formula	symmetry	theory	result
Zn6Pd2Rh6Te	P-4m2, tetragonal	DFT-r2SCAN	shear modulus 67 GPa; modulus of elasticity in tension 177 GPa
PtW8Ta	P4/nmm, tetragonal	DFT-r2SCAN	volume 16 Å³ per atom